Relaxed structures from a DFT study of the gas-phase protolysis WO2(CH3O)Cl + CH3OH → WO2(CH3O)2 + HCl

They can include metastable forms and fragments. Learned potentials proposed many of the starting structures.

The reactants' complex (2 C, 1 Cl, 7 H, 4 O and 1 W atoms, singlet), relaxed in ωB97X-D3(BJ):
15
pbc="F F F"
W 0.336 -0.43 -0.008
C 0.726 -1.2 -2.823
H 0.672 -0.133 -3.101
H -0.253 -1.672 -3.006
H 1.491 -1.703 -3.433
O 1.08 -1.331 -1.456
Cl -1.643 -1.699 -0.107
O 1.564 -0.564 1.166
O 0.23 1.17 -0.596
C -0.462 1.522 2.393
H -0.534 2.362 1.687
H 0.585 1.369 2.68
H -1.077 1.698 3.287
O -0.885 0.299 1.757
H -1.831 0.31 1.561
